{"compound": "Zr(NMe2)4 adsorbed on aminated monoclinic HfO2(001), with 3.8 bridging NH2 and 3.8 bridging OH per nm²", "system": "0.95 intact molecules per nm²", "method": "rev-vdW-DF2//r²SCAN+rVV10", "remark": "not checked against measurements; partly dissociated, with a bond stretched by over 18%; the surface is metastable, as it has a lower form", "adsorption energy (negative if bound) [eV]": -1.03}
{"compound": "Ge(100)(2×1) with two H atoms per dimer (one on each Ge)", "system": "etch step (*Ge)2(*GeH)GeF + H2O(g) → (*Ge)2GeF(OH) + *GeH2 (H2O breaking the Ge-Ge dimer bond), 1.28 nm² supercell", "method": "RPBE//r²SCAN+rVV10", "remark": "r2SCAN+rVV10 missed its lab check on barriers", "activation barrier (from the adsorbed state) [eV]": 1.15}
{"compound": "B diffusing along the Cu(111)/TiN(111) CSL interface (N termination)", "system": "4:3 surface unit cells, twist angle 30°, in-plane strain in TiN of -2.4% and -2.4%", "method": "RPBE", "remark": "the same calculation in r2SCAN missed its lab check; an idealized interface", "migration barrier of the interstitial B (along [-101]) [eV]": 0.82, "migration barrier of the interstitial B (along [1-21]) [eV]": 0.82}
{"compound": "complex between the products Nb(CH3O)4(HCOO) and CH3OH of the gas-phase Nb(CH3O)5 + HCOOH protolysis", "system": "S = 0", "method": "r²SCAN-D4//ωB97X-D3(BJ)", "remark": "not checked against measurements", "enthalpy at 298 K relative to the separated reactants [kJ/mol]": -113.1}
{"compound": "alpha-calcium difluoride", "system": "complex formed by a F interstitial and a Ca vacancy, global-minimum configuration found for each charge state", "method": "DD-r²SCAN", "remark": "the supercell may bias an open shell's anisotropy; not checked against measurements", "slope of the formation energy with tensile biaxial strain in the (001) plane (charge -2, Fermi level at the valence band top) [meV/%]": -181, "slope of the formation energy with tensile strain under uniaxial stress along [110] (charge -2, Fermi level at the valence band top, minimum over orientations) [meV/%]": -70, "slope of the formation energy with tensile strain under uniaxial stress along [110] (charge -2, Fermi level at the valence band top, maximum over orientations) [meV/%]": -30}
{"compound": "wet-etch step in which H3PO4 in water breaks the Si-O bond of the SiO2 cluster model SiF3-OSiF3", "system": "3 additional explicit water molecules, 1 M etchant, associative mechanism", "method": "PBE0-D3(BJ)/SMD//B3LYP-D4", "remark": "this method missed its lab check", "Gibbs energy of the product complex relative to the separated reactants (25 °C) [kJ/mol]": 19.8}
{"compound": "ZnTe", "space_group": "F-43m", "system": "cleavage on the (111) plane, with a stepped cut in a cell of 8.65 × 8.65 Å at 60°", "method": "r2SCAN", "remark": "not checked against measurements; may depend on the slab's thickness", "relaxed work of separation (both faces together, for the lowest structure found in r2SCAN) [J/m²]": 0.876}
{"compound": "α-cristobalite SiO2(101) with a single-silanol density of 4.9 nm⁻²", "system": "band of the O-H stretch of weakly hydrogen-bonded OH bonded to Si (the lower in wavenumber of 2 such; one mode per cell) at the reacting site before the step O-H* + Hf(MeCp)2Me(OMe) → O-Hf(MeCp)2(OMe)* + CH4, 1.6 nm² supercell", "method": "r²SCAN+rVV10", "remark": "such values missed their lab check in r2SCAN+rVV10; rough for a hydrogen-bonded group", "anharmonic wavenumber (Morse estimate) [cm-1]": 3500}
{"compound": "amorphous 4:1:1 indium-gallium-zinc oxide", "system": "In atom (bonded to 6 O; to 7 O without the defect; 2.66 Å from the defect) at an O vacancy (charge 0; the missing O was bonded to 4 In; nearest metals In at 1.6 Å, In at 1.9 Å, In at 2.0 Å, In at 2.7 Å and In at 3.6 Å)", "method": "HSE06 on r²SCAN geometries", "remark": "such values missed their lab check, which had only other elements; a learned potential made the glass", "quadrupole coupling C_Q of ¹¹⁵In [MHz]": 139}
{"compound": "zinc-blende ZnS(110), with one H2S for each top Zn, a third of them split into SH and H", "system": "band of the S-H stretch of weakly hydrogen-bonded SH2 bonded to Zn (the 2nd highest in wavenumber of 3 such; one mode per cell) at the reacting site before the step S-H* + SiMe3(NMe2) → S-SiMe3* + HNMe2, 1.2 nm² cell", "method": "r²SCAN+rVV10", "remark": "rough for a hydrogen-bonded group", "anharmonic wavenumber (Morse estimate) [cm-1]": 2240}
{"compound": "GaF3(01-12) with an extra GaF3 formula unit", "system": "reaction Ga* + 3 F* + 2 Zn(C2H5)2(g) → GaF(C2H5)2(g) + 2 ZnF(C2H5)(g) at the added Ga atom (originally bonded to 6 F), surface unit cell of 2.01 nm²", "method": "HSE06-D3(BJ)//r²SCAN+rVV10", "remark": "r2SCAN+rVV10 missed its lab check on which materials etch", "overall reaction energy per atom removed [eV]": 1.61}
{"compound": "phosphosilicate glass (PSG) with P:Si = 1:8 (Si32P4O74 model)", "system": "reaction P-O + HBr → P-Br + H-O of one molecule with one P-O bond, attack on P in one PO4 unit, breaking a representative 1.56 Å bond to the O that bridges 1 P and 1 Si at 127°", "method": "PBE0-D3(BJ) on r²SCAN+rVV10 geometries", "remark": "the glass is a bond-switching model", "calculated gap of the cell at Γ (before the molecule comes) [eV]": 7.93, "calculated gap of the cell at Γ (with the molecule beside it, before it reacts) [eV]": 6.91, "calculated gap of the cell at Γ (in the product) [eV]": 7.30}
{"compound": "amorphous 3:1:1 indium-gallium-zinc oxide", "system": "O atom (bonded to 1 In, 1 Ga and 2 Zn; 2.59 Å from the defect) at interstitial H (charge +1; as a hydroxyl; nearest metals Zn at 2.2 Å, In at 2.4 Å, In at 2.6 Å, Ga at 2.6 Å and In at 2.9 Å)", "method": "LAK on r²SCAN geometries", "remark": "such values missed their lab check; a learned potential made the glass", "quadrupole coupling C_Q of ¹⁷O [MHz]": -1.66}
{"compound": "reaction CuI* + Al* → AlI* + Cu* on Al/Cu-terminated θ-CuAl2(101)", "method": "harmonic transition-state theory on rev-vdW-DF2", "remark": "this method missed its lab check on barriers", "log10 of the forward rate constant in s⁻¹ (200 °C, per site at unit coverages)": 9.1, "log10 of the forward rate constant in s⁻¹ (300 °C, per site at unit coverages)": 9.7, "log10 of the forward rate constant in s⁻¹ (400 °C, per site at unit coverages)": 10.1, "log10 of the backward rate constant in s⁻¹ (300 °C, per site at unit coverages)": 10.5}
{"compound": "clean Ti(0001) surface", "system": "C atom (in CH3O; bonded to 3 H and O) of reacted MeOH (split into CH3O (on Ti) and H (on Ti)), adsorbate coverage of 0.84 per nm²", "method": "r²SCAN on r²SCAN+rVV10 geometries", "remark": "other products may be lower", "Bader charge of C (ground state) [e]": 0.37, "Bader charge of C (with the core hole, counting its charge) [e]": -0.64, "adsorbate's gain of Bader electrons with the core hole (which overstates the charge transfer)": 0.46}
{"compound": "amorphous In-Ga-Zn oxide (In:Ga:Zn = 10:1:1)", "system": "O atom (bonded to 2 In and 1 Ga; 3.65 Å from the defect) at interstitial H (charge +1; as a hydroxyl; nearest metals In at 2.7 Å, In at 2.7 Å, In at 2.7 Å, In at 3.2 Å and In at 3.2 Å)", "method": "r2SCAN", "remark": "such values missed their lab check; a learned potential made the glass; the structure isn't a minimum in HSE06", "quadrupole coupling C_Q of ¹⁷O [MHz]": 3.94, "field-gradient asymmetry η": 0.35}
{"compound": "zinc-blende SiGe", "system": "complex formed by an interstitial O atom and an interstitial F atom, an ordered alloy, charge 0, spin 1/2, about Cs symmetry, nucleus: F with 1 Si at 1.69 Å, part of the defect, 4.48 Å from the atom with the most spin", "method": "r²SCAN on HSE06 geometries", "remark": "this charge is never the stable one; sensitive to the k-mesh; in a test radical the isotropic part was over 25% off the all-electron value", "isotropic ¹⁹F hyperfine coupling a [MHz]": 28.3, "axial ¹⁹F hyperfine coupling b (A∥ = a + 2b) [MHz]": 17.1}
{"compound": "reaction Co(tmeda)Cl2* → Co(tmeda)Cl* + Cl* on Si-terminated CoSi2(111) precovered with 2.7 N(CH3)2 per nm²", "system": "1.49 nm² cell, tmeda: tetramethylethylenediamine", "method": "r²SCAN+rVV10//rev-vdW-DF2", "remark": "the same calculation in rev-vdW-DF2 missed its lab check on clean surfaces' barriers; a bond is so stretched that an adsorbate may be little more than its pieces; includes a transfer of charge that depends on the cell, and is probably overstated; only an estimate, as no saddle converged", "activation barrier from the adsorbed reactant [eV]": 0.24}
{"compound": "4H-SiC", "space_group": "P63mc", "system": "vacancy of C next to interstitial H, on the hexagonal site of C, net spin 1 μB at charge +2 and 0 μB at charge +1, in a metastable form at charge +1", "method": "HISS + one-dimensional multiphonon theory with HSE06 coupling", "remark": "one charge is never the lowest (negative U); other routes probably dominate; such values missed their lab check badly, and real capture can be far faster", "direct multiphonon capture cross-section at 300 K (hole capture at charge +1) [cm²]": 1.1e-20}
{"compound": "the gas-phase oxidative addition RhH(CO)3 + PH3 → RhH2(PH2)(CO)3", "method": "r²SCAN-D4//ωB97X-D3(BJ)", "remark": "the same calculation in ωB97M-V missed its lab check on activation energies", "activation enthalpy at 298 K (from separated reactants, singlet path) [kJ/mol]": -11.3}
{"compound": "single nickel atom on the (100) face of palladium", "method": "PBEsol", "remark": "the same calculation in r2SCAN+rVV10 missed its lab check on metal adatoms", "adsorption energy from the free atom (negative if bound) [eV]": -4.562}
{"compound": "transition state of the gas-phase protolysis Ru(acac)2(CO)2 + H2O2 → Ru(acac)(OOH)(CO)2 + Hacac", "system": "singlet path; Hacac: acetylacetone (enol), acac: acetylacetonate", "method": "ωB97X-D3(BJ)", "H-O distance (forming bond) [Å]": 1.11, "H-O Mayer bond order (forming bond)": 0.68}
{"compound": "aluminium nitride", "system": "complex formed by Al-site Ti and Al-site Mg, charge +1, spin 1/2, about Cs symmetry, nucleus: Al with 4 N at 1.87 to 1.91 Å, 1.91 Å from the atom with the most spin", "method": "r²SCAN on HSE06 geometries", "remark": "the isotropic part lacks core polarization", "isotropic ²⁷Al hyperfine coupling a [MHz]": -23.2, "axial ²⁷Al hyperfine coupling b (A∥ = a + 2b) [MHz]": 0.90}
{"compound": "perovskite CaTiO3 with 1 Sc for Ti and 1 interstitial H in 8 formula units", "system": "lowest arrangement found, stress-free, space group P1, pseudocubic axes a ≤ b ≤ c, single domain at 0 K and fixed strain", "method": "r²SCAN+rVV10 with PBEsol's Born charges and ε∞", "remark": "this method missed its lab check; the cell is polar, so this may be a frozen ferroelectric's response; r2SCAN+rVV10 overestimates undoped CaTiO3's permittivity", "mean static permittivity": 101, "static permittivity along a": 92.1, "static permittivity along b": 154, "static permittivity along c": 55.5}